Calculated properties

Within r2SCAN, SrCoZnGa$_{2}$ (#123) is found to have a site-projected magnetic moment of Sr of 0.09 Bohr magnetons and a site-projected magnetic moment of Co of 0.85 Bohr magnetons.
KTlPaCl6 (P-31c) was studied in r2SCAN+rVV10, where its site-projected magnetic moment of Pa equals 0.93 Bohr magnetons.
Ni$_{2}$Pt (#63) was studied in r2SCAN, where its site-projected magnetic moment of Pt equals 0.37 Bohr magnetons.
Within r2SCAN, Ag2Pt3O8 (C2/m) is found to have a site-projected magnetic moment of Ag of 0.23 Bohr magnetons.
Within r2SCAN, Ti$_{2}$CrNi$_{9}$ (#123) is found to have a site-projected magnetic moment of Cr of 2.64 Bohr magnetons.
Within r2SCAN, VCr$_{3}$Pt$_{12}$ (#123) is found to have a site-projected magnetic moment of V of 1.42 Bohr magnetons.
Within r2SCAN, Fe$_{4}$Ni$_{5}$ (#71) is found to have a site-projected magnetic moment of Fe of 2.99 Bohr magnetons.
Within r2SCAN, PbPaVO$_{5}$ (#15) is found to have a site-projected magnetic moment of Pa of 0.10 Bohr magnetons and a site-projected magnetic moment of V of 1.36 Bohr magnetons.
Within r2SCAN, Mn6AlSi (P4/mmm) is found to have a site-projected magnetic moment of Al of -0.08 Bohr magnetons and a site-projected magnetic moment of Si of -0.09 Bohr magnetons.
Within r2SCAN, ScMgIn (#194) is found to have a site-projected magnetic moment of Sc of 0.07 Bohr magnetons.
Bi$_{4}$MnFe$_{3}$O$_{12}$ (#1) was studied in r2SCAN+U, where its site-projected magnetic moment of Mn equals -3.25 Bohr magnetons.
Within r2SCAN, Hf$_{3}$MnCo$_{8}$ (#160) is found to have a site-projected magnetic moment of Mn of 3.78 Bohr magnetons.